DFT results

* monoclinic ZrTe$_3$ (P2$_1$/m): HISS DOS near E$_F$ (about ±0.4 eV) 0.190 states/eV per atom
* Heusler ScPd$_2$In (Fm$\bar{3}$m), (110) face, 6.9 Å film: vdW-DF3-opt1 electron work function 4.30 eV
* tetragonal Zr$_2$TiAu (P4/mmm): DFT (r2SCAN) DOS near E$_F$ (about ±0.4 eV) 0.852 states/eV per atom
* tetragonal MnSn$_4$Te$_5$ (I4): DFT (PBEsol) (remark: not the ground state) average volume per atom 29.6 Å³/atom
* IrRh5S8 (I-4m2), neutral C interstitial, 28-atom cell: DFT (r2SCAN) maximum host-atom displacement 0.434 Å
* tetragonal Cs$_2$RuO$_2$Cl$_4$ (I4/mmm): DFT (r2SCAN) formation enthalpy -1.46 eV/atom
* orthorhombic InGaSSe (Pmn2$_1$), (100) face, 7.8 Å film: HISS calculated E$_g$ 1.79 eV
* hexagonal TiPdGe (P$\bar{6}$m2), (11$\bar{2}$0) face, 8.5 Å film: DFT (PBEsol) surface energy per unit area 1.89 J/m2